First-principles data

1. Ba2IrGaN (P4/mmm): r2SCAN+rVV10 mean Bader charge (Ba) 1.20 e, mean Bader charge (Ir) -0.27 e, mean Bader charge (Ga) -0.88 e, mean Bader charge (N) -1.26 e
2. Ga3AlN4 (Cm): r²SCAN mean Bader charge (Ga) 1.65 e, mean Bader charge (Al) 2.48 e, mean Bader charge (N) -1.86 e
3. CaHfRh2 (P4/mmm): r²SCAN electrons per atom (filled shells, Hf 5d) 2.8, band centre from the Fermi level (filled shells, Hf 5d) -3.09 eV, electrons per atom (filled shells, Rh 4d) 8.5, band centre from the Fermi level (filled shells, Rh 4d) -2.60 eV
4. Ba3Sn2Bi3 (C2/m): r2SCAN+rVV10 resistivity times mean free path along worst axis 62.2 ×10⁻¹⁶ Ω m²
5. Sr2CuRuO6 (C2/m): r²SCAN energy above hull 31 meV/atom, cohesive energy 4.98 eV/atom, density 6.08 g/cm³
6. MgPd8Au2 (C2/m): r²SCAN plasma frequency 4.21 eV, rms Fermi velocity 3.31 ×10⁵ m/s, resistivity times mean free path 12.2 ×10⁻¹⁶ Ω m², lowest plasma frequency 3.71 eV, highest plasma frequency 4.64 eV, resistivity times mean free path along best axis 11.3 ×10⁻¹⁶ Ω m²
7. Li4FeW3O12 (P2): r2SCAN+U electron mass (along b) 1.9 m_e, electron mass (at 10° from [10−1]) 2.2 m_e, electron mass (at 10° from [101]) 5.3 m_e
8. Ta4Nb2C3P3 (C2/c): r²SCAN electrons per atom (filled shells, Ta 5d) 3.9, band centre from the Fermi level (filled shells, Ta 5d) -4.38 eV, electrons per atom (filled shells, Nb 4d) 4.2, band centre from the Fermi level (filled shells, Nb 4d) -4.05 eV, electrons per atom (filled shells, C 2p) 3.3, band centre from the Fermi level (filled shells, C 2p) -5.19 eV